La2B3Cl in P-6m2, r2SCAN structure
functional: HSE06 + Boltzmann transport with a constant mean free path
remark: the same calculation in r2SCAN missed its lab check; the mean Hall coefficient's sign depends on the scattering that is assumed
low-field ordinary Hall constant at 295 K for a field applied along the a direction (positive if hole-like): 1.65 ×10⁻¹⁰ m³/C
low-field ordinary RH (295 K, H ∥ c): 10.8 ×10⁻¹⁰ m³/C
directional mean of the ordinary Hall coefficient for ωcτ ≪ 1 at 295 K (RH < 0 for electrons): 4.70 ×10⁻¹⁰ m³/C

tetragonal Ge2LaPt2, r²SCAN geometry
functional: r²SCAN + Boltzmann transport with a constant relaxation time
remark: this method missed its lab check on Hall coefficients for a constant mean free path; so anisotropic that a polycrystal's value can lie far from the mean
low-field ordinary Hall constant at 295 K for a field applied along the a direction (positive if hole-like): 3.40 ×10⁻¹⁰ m³/C
low-field ordinary RH (295 K, H ∥ c): -1.08 ×10⁻¹⁰ m³/C
directional mean of the ordinary Hall coefficient for ωcτ ≪ 1 at 295 K (RH < 0 for electrons): 1.91 ×10⁻¹⁰ m³/C